Simulation summary

We ran HSE06 hybrid DFT on Li2TeS3 (space group P21/c) (remark: doubtful: it includes the strain energy of another functional's geometry) and found that its E$_{form}$ is -0.73 eV atom⁻¹.
We ran vdW-DF-cx on CaOF (space group C2/m, monoclinic) (remark: doubtful: it includes the strain energy of another functional's geometry) and found that its E$_{form}$ is -3.34 eV atom⁻¹.
We ran DFT-LDA on an isolated sheet of MoWSe$_{2}$Te$_{2}$ (space group Cm, monoclinic) (1 layer) (remark: doubtful: it includes the strain energy of another functional's geometry) and found that its E$_{form}$ is -0.38 eV atom⁻¹.
We ran DFT (PBEsol) on Cd$_{2}$Zn$_{4}$Mg$_{3}$Se$_{9}$ (space group Cm, monoclinic) and found that its E$_{form}$ is -0.82 eV atom⁻¹.
We ran vdW-DF2 on MoNb$_{4}$HfN$_{6}$ (space group R3, rhombohedral) (remark: doubtful: it includes the strain energy of another functional's geometry) and found that its E$_{form}$ is -0.99 eV atom⁻¹.
When Ta3V3CrGa (space group R3) is calculated with HSE06 hybrid DFT, the E$_{form}$ is 0.07 eV atom⁻¹.
When Ag$_{8}$Pt (space group I4/mmm, tetragonal) is calculated with DFT (PBEsol), the E$_{form}$ is 0.00 eV atom⁻¹.
We ran PET-OMat-S (machine-learned potential) on Ni$_{2}$PdTi$_{3}$ (space group P4/mmm, tetragonal) and found that its E$_{form}$ is -0.41 eV atom⁻¹.
When MoWNbTa (space group P4mm, tetragonal) is calculated with vdW-DF-C09 (remark: doubtful: it includes the strain energy of another functional's geometry), the E$_{form}$ is -0.12 eV atom⁻¹.
We ran SOGGA on MoTiNb$_{2}$C$_{4}$ (space group I$\bar{4}$m2, tetragonal) (remark: doubtful: it includes the strain energy of another functional's geometry) and found that its E$_{form}$ is -0.56 eV atom⁻¹.
When NiV (space group P4/mmm, tetragonal) is calculated with PET-OMat-S (machine-learned potential), the E$_{form}$ is -0.19 eV atom⁻¹.
We ran MACE-MPA-0 (machine-learned potential) on Al$_{8}$N$_{4}$P$_{2}$SbAs (space group Pm, monoclinic) and found that its E$_{form}$ is -0.63 eV atom⁻¹.
When PtMoHf$_{2}$Si$_{2}$ (space group Pmc2$_{1}$, orthorhombic) is calculated with HSE06 hybrid DFT (remark: doubtful: it includes the strain energy of another functional's geometry), the E$_{form}$ is -0.90 eV atom⁻¹.
When Co$_{9}$NbTa$_{2}$ (space group R$\bar{3}$m, rhombohedral) is calculated with MACE-MPA-0 (machine-learned potential), the E$_{form}$ is -0.21 eV atom⁻¹.
We ran r²SCAN+D3(BJ)+SOC on an isolated sheet of HgB$_{2}$C$_{8}$N$_{8}$ (space group P$\bar{3}$m1, trigonal) (1 layer) and found that its E$_{form}$ is 0.39 eV atom⁻¹.
We ran r²SCAN+rVV10 on Fe$_{2}$Si$_{7}$GeAs$_{3}$P$_{5}$ (space group P1, triclinic) (remark: doubtful: it includes the strain energy of another functional's geometry) and found that its E$_{form}$ is -0.19 eV atom⁻¹.
We ran DFT (PBEsol) on HgCu$_{2}$SiTe$_{2}$S$_{2}$ (space group Fmm2, orthorhombic) and found that its E$_{form}$ is -0.22 eV atom⁻¹.
When Sc2NiPtSe7 (space group Imma) is calculated with DFT-LDA (remark: doubtful: it includes the strain energy of another functional's geometry), the E$_{form}$ is -0.85 eV atom⁻¹.
We ran r2SCAN meta-GGA on CuPt$_{4}$ (space group I4/m, tetragonal) and found that its E$_{form}$ is -0.09 eV atom⁻¹.
We ran SevenNet-l3i5 (machine-learned potential) on Cs2ZnCl2F3 (space group Cmmm) and found that its E$_{form}$ is -2.02 eV atom⁻¹.
When BiSrAsS$_{6}$ (space group P312, trigonal) is calculated with WC, the E$_{form}$ is -0.33 eV atom⁻¹.
We ran r²SCAN+D3(BJ) on PdPt$_{2}$Te$_{3}$Se$_{3}$ (space group P31m, trigonal) and found that its E$_{form}$ is -0.39 eV atom⁻¹.
When Ni$_{2}$V$_{5}$Nb (space group P$\bar{4}$m2, tetragonal) is calculated with SevenNet-0 (machine-learned potential), the E$_{form}$ is -0.13 eV atom⁻¹.
When Au$_{3}$K$_{3}$As$_{2}$ (space group R$\bar{3}$m, rhombohedral) is calculated with r2SCAN meta-GGA, the E$_{form}$ is -0.58 eV atom⁻¹.